Formula; Space group; Case; Theory; Volume [Å³/atom]
NaMoSO; R3m; biaxially strained by +2% in the (0001) plane; DFT-PBEsol; 13.7
CaCu5; P6/mmm; biaxially strained by +1% in the (11-20) plane; DFT-PBEsol; 14.5